Simulation summary

1. InGaB2N3Sb (Cm): r2SCAN formation energy from the elements -0.4 eV/atom
2. Mg4AuAg2 (R-3m): HSE06 (remark: doubtful: it includes the strain energy of another functional's geometry) formation energy from the elements -0.3 eV/atom
3. CsScS2O8 (P-3m1): r2SCAN formation energy from the elements -2.2 eV/atom; vs observed: CsScS2O8 (trigonal, anhydrous alum type, P321): formation enthalpy = -619.4 kcal/mol, or -2.238 eV/atom (298 K, solution calorimetry)
4. CuHg2InSe4 (I-42m): HSE06 formation energy from the elements -0.5 eV/atom
5. Be2Cd2SeTe3 (Fmm2): optPBE-vdW formation energy from the elements -0.4 eV/atom
6. Sn3As2Se5S (P1): HSE06 formation energy from the elements -0.2 eV/atom
7. Al7As4Sb3 (R3m): r²SCAN+D4 (remark: doubtful: it includes the strain energy of another functional's geometry) formation energy from the elements -0.4 eV/atom
8. CsCu2Cl2I (P21/m): r2SCAN formation energy from the elements -1.1 eV/atom
9. Zr3Nb3SiAs2 (P-62m): PBEsol formation energy from the elements -0.8 eV/atom
10. LaScPt2 (Amm2): r²SCAN+SOC formation energy from the elements -1.2 eV/atom
11. CsRbSe (F-43m): SevenNet-0 (machine-learned potential) formation energy from the elements -1.1 eV/atom
12. Si4Se7S (P3m1): LDA formation energy from the elements -0.4 eV/atom
13. CsNa2Bi (Fm-3m): SOGGA formation energy from the elements -0.3 eV/atom
14. Au4In7Cu (P-43m): PBEsol formation energy from the elements -0.2 eV/atom
15. LaNiAl (P4/nmm): optB88-vdW formation energy from the elements -0.5 eV/atom
16. Na2CuAsTe4 (I-42m): r2SCAN formation energy from the elements -0.3 eV/atom
17. NaLiO2 (P63/mmc): r2SCAN formation energy from the elements -1.4 eV/atom
18. Nb2Mo2CN3 (P3m1): HSE06 (remark: doubtful: it includes the strain energy of another functional's geometry) formation energy from the elements -0.6 eV/atom
19. AgAlB4 (Immm): r2SCAN formation energy from the elements 0.3 eV/atom
20. Ba2Sc2O5 (C2/m): HSE06 formation energy from the elements -3.2 eV/atom
21. Ba3Zn3SbAs2H3 (R3): r2SCAN formation energy from the elements -0.8 eV/atom
22. Zn2PBr (I-42d): r²SCAN+rVV10 formation energy from the elements -0.6 eV/atom
23. TiZnGa (P-6m2): r2SCAN formation energy from the elements -0.4 eV/atom
24. Ba2IBr3 (P-4m2): r2SCAN formation energy from the elements -2.5 eV/atom